DFT results

Calculations on the (001) surface of YAgS2 in C2/m (slab thickness = 12.2 Å) with hybrid DFT (HSE06) yield a VBM depth below vacuum of 5.94 eV. Calculations on the (010) surface of Cu2CdGeSSe3 in Cm (slab thickness = 12.0 Å) with r²SCAN+D3(BJ) yield a VBM depth below vacuum of 5.45 eV. Calculations on a sheet of TaOI2 in C2/m (2 layers) with DFT-LDA yield a VBM depth below vacuum of 5.18 eV. With hybrid DFT (HSE06), we obtain for a (11-20) film of KBaBi (~12 Å thick) a VBM depth below vacuum of 2.54 eV. With DFT (PBEsol), we obtain for the (11-20) surface of BaIrAlO6 in P312 (10.1 Å film) a VBM depth below vacuum of 5.60 eV. Calculations on the (100) surface of ordered PbS0.4Se0.6 in Immm (slab thickness = 8.5 Å) with DFT-LDA yield a VBM depth below vacuum of 4.83 eV. Calculations on the (010) surface of Fe2Nb2O7 in C2/m (slab thickness = 8.1 Å) with DFT (r2SCAN) yield a VBM depth below vacuum of 4.85 eV. With DFT (PBEsol), we obtain for the (100) surface of Ca2CuF8 in C2/m (slab thickness = 13.3 Å) a VBM depth below vacuum of 7.06 eV. With DFT (r2SCAN), we obtain for the (010) surface of InSb2Se in P-1 (slab thickness = 14.0 Å) a VBM depth below vacuum of 4.93 eV. Calculations on the (10-11) surface of UBi2O6 in P-3m1 (slab thickness = 9.5 Å) with DFT (PBEsol) yield a VBM depth below vacuum of 6.09 eV. With DFT (PBEsol), we obtain for the (11-20) surface of MgPb3S2Se2 in R3m (10.3 Å film) a VBM depth below vacuum of 4.64 eV. Calculations on a (100) film of BeCN2 (thickness: approx. 9 Å, indexing: ordered cell) with DFT (PBEsol) yield a VBM depth below vacuum of 6.09 eV. Calculations on the (100) surface of Cd2HgSSe2 in I-4m2 (slab thickness = 8.5 Å) with hybrid DFT (HSE06) yield a VBM depth below vacuum of 6.10 eV. With hybrid DFT (HSE06), we obtain for the (11-20) surface of InGa3PAs3 in R3m (slab thickness = 4.0 Å) a VBM depth below vacuum of 5.73 eV. With hybrid DFT (HSE06), we obtain for the (110) surface of K3BAs2 in C2/c (slab thickness = 12.6 Å) a VBM depth below vacuum of 3.19 eV. Calculations on the (010) surface of KGeF2Cl in P2_1/m (slab thickness = 8.8 Å) with hybrid DFT (HSE06) yield a VBM depth below vacuum of 6.72 eV. Calculations on the (11-20) surface of MgZn2O3 in P-3m1 (slab thickness = 6.0 Å) with OFR2 yield a VBM depth below vacuum of 4.91 eV. Calculations on the (010) surface of Ag2Au2AsF in Fdd2 (slab thickness = 7.1 Å) with DFT (PBEsol) yield a VBM depth below vacuum of 5.67 eV. With TASK, we obtain for the (110) surface of iron tetraphosphide in C222_1 (slab thickness = 8.9 Å) a VBM depth below vacuum of 5.41 eV. Calculations on the (11-20) surface of KZnSb in P6_3/mmc (slab thickness = 6.7 Å) with hybrid DFT (HSE06) yield a VBM depth below vacuum of 4.28 eV. With DFT-LDA, we obtain for a sheet of MgPbBr4 in P2/m (2 layers) a VBM depth below vacuum of 6.81 eV. Calculations on the (100) surface of YFeF6 in C2/m (13.1 Å film) with hybrid DFT (HSE06) yield a VBM depth below vacuum of 10.66 eV. With DFT (PBEsol), we obtain for a neutral fluorine-site vacancy (V_F) (site 3 of 3) in a sheet of MgSb2F8 (supercell of 33 atoms) (remark: doubtful) a VBM depth below vacuum of 4.86 eV. Calculations on the (100) surface of europium hydride bromide in P4/nmm (slab thickness = 6.1 Å) with DFT (PBEsol) yield a VBM depth below vacuum of 2.29 eV. With hybrid DFT (HSE06), we obtain for the (100) surface of Rb2BaSn2Se4 in C2/m (slab thickness = 8.1 Å) a VBM depth below vacuum of 5.17 eV. With DFT (r2SCAN), we obtain for the (001) surface of CdHfF6 in Fm-3m (12.6 Å film) a VBM depth below vacuum of 9.99 eV. With DFT (PBEsol), we obtain for the (110) surface of Rb2NaNiF6 in Fm-3m (5.9 Å film) a VBM depth below vacuum of 5.60 eV. Calculations on the (11-20) surface of RbAlSbH in R3m (4.4 Å film) with hybrid DFT (HSE06) yield a VBM depth below vacuum of 4.05 eV. With HSEsol, we obtain for the (11-20) surface of TlO3Cl in R3m (slab thickness = 6.0 Å) a VBM depth below vacuum of 7.64 eV. With DFT-LDA, we obtain for the (10-10) surface of rhombohedral sodium azide (slab thickness = 5.3 Å) a VBM depth below vacuum of 4.50 eV. Calculations on the (110) surface of ordered InP0.5Sb0.5 in I-42d (slab thickness = 8.8 Å) with HISS yield a VBM depth below vacuum of 5.47 eV. With DFT (PBEsol), we obtain for a (11-20) film of K2CuCoH6 (thickness: approx. 11 Å, indexing: ordered cell) a VBM depth below vacuum of 3.05 eV.